First-principles data

We ran DFT-r2SCAN on Al4 Co1 Fe1 Ir4 Ni2 Zr4 [I-42m] (remark: doubtful: it includes the strain energy of another functional's geometry) and found that its formation energy is -0.8 eV atom⁻¹. When N4 Nb2 V1 Zr1 [Pmm2] is calculated with DFT-HSE06, the formation energy is -1.3 eV atom⁻¹. We ran DFT-r2SCAN on S1 Zn2 Zr4 [C2/m] and found that its formation energy is -0.7 eV atom⁻¹. We ran DFT-r2SCAN on TiVMn2S8 [P-1] (remark: doubtful: it includes the strain energy of another functional's geometry) and found that its formation energy is -1.0 eV atom⁻¹. We ran DFT (LDA) on a 2D form of S4 Sn1 V1 [Pmn2_1] (1 layer) (remark: doubtful: it includes the strain energy of another functional's geometry) and found that its formation energy is -0.6 eV atom⁻¹. We ran DFT-r2SCAN on Mo2 Rh1 Ti2 [I4/mmm] and found that its formation energy is -0.5 eV atom⁻¹. We ran DFT-PBEsol on Cr1 F8 Sc2 [C2/m] and found that its formation energy is -3.4 eV atom⁻¹. When Al4 Ir1 Ni2 Pt1 [I4mm] is calculated with DFT-PBEsol, the formation energy is -0.8 eV atom⁻¹. We ran DFT-r2SCAN on RbIO3 [Pmn21] (remark: doubtful: two programs disagree under PBEsol) and found that its formation energy is -1.1 eV atom⁻¹. When Nb1 Se1 Si1 [P4/nmm] is calculated with DFT (LDA) (remark: doubtful: it includes the strain energy of another functional's geometry), the formation energy is -0.7 eV atom⁻¹. When Co3 Ir1 Nb2 [P6_3/mmc] is calculated with DFT-PBEsol, the formation energy is -0.3 eV atom⁻¹. We ran DFT-r2SCAN on C1 N1 Ta1 Ti1 [R3m] and found that its formation energy is -1.3 eV atom⁻¹. When C2 Cr1 Mo3 [Fmm2] is calculated with SevenNet-l3i5 (machine-learned potential), the formation energy is 0.1 eV atom⁻¹. We ran DFT-HSE06 on La1 N1 Ni2 Sb1 [Cmcm] and found that its formation energy is -0.7 eV atom⁻¹. We ran DFT-r2SCAN on Au1 Cu3 In1 [Imma] and found that its formation energy is 0.0 eV atom⁻¹. We ran DFT-HSE06 on Ag1 Bi1 Pd6 [P4/mmm] and found that its formation energy is -0.3 eV atom⁻¹.